Simulation summary

tetragonal NiAg3 in P4/mmm, (110) face, slab thickness = 4.0 Å / DFT-PBEsol (remark: doubtful) / density of states within about 0.2 eV of the Fermi energy: 1.069 states/eV per atom
1T-TiTe2 in P-3m1, sheet, 1 layer / DFT (LDA) / cleavage energy Ecl: 0.33 J/m2
Pb2SSe in Pmm2 / DFT-PBEsol / volume: 27.1 Å³ per atom
tetragonal Al2AsP in P-4m2, neutral phosphorus monovacancy, cell size N_atoms = 32 / DFT-PBE / avg. 1NN radial relaxation around the defect (+ outward, − inward): -0.182 Å / largest host-atom relaxation distance: 0.215 Å